First-principles data

We ran HSE06 on CsGaTe₂ in P1̄ (remark: doubtful: it includes the strain energy of another functional's geometry) and found that its energy relative to the C2/c structure is -0.190 meV/atom.